Simulation summary

crystal  space group  system  method  density of states within about 0.4 eV of the Fermi level [states/eV per atom]
WMoSi4  P21/m  neutral tungsten vacancy (VW), 24-site supercell  GGA-PBEsol  0.110